DFT results

compound & space group & system & theory & surface energy [J/m2] \\
\hline
Nb$_{3}$InO$_{9}$ & P2$_{1}$/c & (0 1 0) facet & r²SCAN+rVV10 & 1.06 \\